Simulation summary

Formula  Symmetry  System  Functional  Remark  Total magnetic moment per cell [μ_B]  Highest spin magnetic moment among all atomic sites [μ_B]
MgZn2S3  I-4m2, #119  arsenic atom occupying a sulfur lattice site (next to 4 Zn), 6.67% As-doped  PBEsol  -  0.970  0.267
NiF4  P-1, #2  oxygen atom occupying a fluorine lattice site (3-fold site), site fraction 1/28  r2SCAN  -  15  1.821
gamma-Ni2SiO4  -  hydrogen atom occupying an oxygen lattice site, 12.5% H-doped  TM  -  7  1.652
SrMg5P4  P-3m1, #164  neutral phosphorus vacancy (4-fold site), supercell of 40 atoms  LDA  doubtful: the k-mesh, or the interpolation on it, may be too coarse  0.084  0.003